First-principles data

At the rev-vdW-DF2 level, atomic Ni adsorbed on Al/Ni-terminated NiAl(110) precovered with 2.4 Ni(Cp) per nm² (1.64 nm² of surface per periodic cell) (remark: this method missed its lab check on clean surfaces) shows an E_form relative to bulk Ni of 0.52 eV.
At the DFT-r2SCAN level, one N atom replacing one O atom in amorphous In-Zn oxide (In:Zn atomic ratio 1:2) (site: O, original neighbors: Zn 1.92 Å, Zn 1.99 Å, Zn 2.08 Å, In 2.10 Å, Fermi level: CBM, reference states: ½N2 and ½O2) (remark: a learned potential made the glass; not checked against measurements, and a related check on crystals missed; a single hole may be bound too weakly; one site in one model) shows a formation energy in charge state 0 of 4.49 eV.
At the RPBE//rev-vdW-DF2 level, CH3N(ads) on IrAl(110) with Al/Ir termination (remark: the same calculation in rev-vdW-DF2 missed its lab check) shows a ΔEf (vs. CH4(g), NH3(g), H2(g)) of 1.54 eV.
According to HISS, near-interfacial V_O in an amorphous Al2O3/InGaZn4O7 bilayer, both layers amorphous (z = 4.1 Å into a-Al2O3 (z = 0 at interface 1), bonding neighbors: 3 Al, EF = 0 at the a-InGaZn4O7 VBM, O2 molecules as chemical potential reference) (remark: one site in one model; not checked against measurements) has a defect formation energy in charge state +1 of 2.78 eV.
According to DFT-HSE06, an O vacancy near the interface of amorphous Al2O3 on amorphous InGaZnO4 (4.3 Å into the amorphous Al2O3 from interface 1, at a site bonded to 4 Al, Fermi level at the VBM of amorphous InGaZnO4, against O2 molecules) (remark: one site in one model; not checked against measurements) has a defect formation energy in charge state +1 of 2.77 eV and a defect formation energy in charge state 0 of 6.77 eV.
According to RPBE//rev-vdW-DF2, atomic C adsorbed on Al-terminated θ-CuAl2(001) (remark: the same calculation in rev-vdW-DF2 missed its lab check) has an E_form using CH4 gas and H2 gas as references of 2.09 eV.
At the DFT-r2SCAN level, F_i defect in amorphous In-Ga oxide, cation ratio In:Ga = 2:1 (fluoride site in the -1 state, F bound to 3 In (2.12, 2.29, 2.38 Å), EF at the CB edge, vs. ½F2) (remark: a learned potential made the glass; not checked against measurements; one site in one model) shows a formation energy in charge state -1 of -2.89 eV.
According to RPBE//rev-vdW-DF2, Ti(N(CH3)2)2Cl adsorbed on Al-terminated γ-TiAl(110) (remark: the same calculation in rev-vdW-DF2 missed its lab check) has an energy of formation from Ti(s), CH4(g), NH3(g), HCl(g) and H2(g) of 1.64 eV.
At the r2SCAN+rVV10//rev-vdW-DF2 level, BBB on δ-Ni2Si(100), Ni-terminated, in the b < a < c axis setting (remark: the same calculation in rev-vdW-DF2 missed its lab check) shows an E_form using BH3 gas and H2 gas as references of -2.02 eV.
According to optB88-vdW//rev-vdW-DF2, OH adsorbed on Mo(110) with an Br precoverage of 5.3 nm⁻² (1.12 nm² of surface per periodic cell) (remark: the same calculation in rev-vdW-DF2 missed its lab check on clean surfaces) has an E_form using H2O gas and H2 gas as references of -1.10 eV and an adsorption energy relative to that on the clean surface (positive = destabilized) of 0.36 eV.
At the DFT-r2SCAN level, an N vacancy near the interface of SiO2 on GaN(1-100) (1.8 Å into the GaN from interface 2, at a site bonded to 4 Ga, Fermi level at the VBM of GaN, against N2 molecules) (remark: one site in one model; the defect moves or rebonds away from this site; not checked against measurements) shows a defect formation energy in charge state +1 of -0.01 eV.
At the DFT-HSE06 level, an O vacancy holding one H in amorphous In-Zn oxide (In:Zn = 1:3) (mean over 10 sites with 1 In + 3 Zn around the site, Fermi level at the conduction band minimum, against ½O2 and ½H2) (remark: a learned potential made the glass; not checked against measurements) shows a formation energy in charge state +1 of 2.88 eV.
According to r2SCAN+rVV10//rev-vdW-DF2, OH on the Mo/Si-terminated (110) surface of tetragonal MoSi2 (remark: the same calculation in rev-vdW-DF2 missed its lab check) has an E_form using H2O gas and H2 gas as references of -0.91 eV.
At the rev-vdW-DF2 level, SiF2CH3 adsorbed on Si-terminated NiSi2(111) (remark: this method missed its lab check) shows an E_f (vs. CH4(g), SiH4(g), HF(g), H2(g)) of -3.01 eV.
According to optB88-vdW//rev-vdW-DF2, ring fragment cyclo[C(CH(CH3)2)CH(O)CHC(CH3)CHCH] adsorbed on the Ru(0001) facet (remark: the same calculation in rev-vdW-DF2 missed its lab check) has a ΔEf (vs. CH4(g), H2O(g), H2(g)) of 6.75 eV.
At the HSE06+D3(BJ) level, an S vacancy near the interface of amorphous SiO2 on single-layer MoS2 (1.5 Å into the monolayer MoS2 from interface 2, at a site bonded to 3 Mo, Fermi level at the VBM of monolayer MoS2, against orthorhombic S8) (remark: one site in one model; the defect moves or rebonds away from this site; includes a wider rearrangement of the stack; not converged with the cell's size; not checked against measurements) shows a defect formation energy in charge state +2 of 3.32 eV.